Calculated properties

When Ir4Ta3Ti in P4/mmm, No. 123 is calculated with r²SCAN, the mean interband ε2 from 800 to 2500 nm is 24.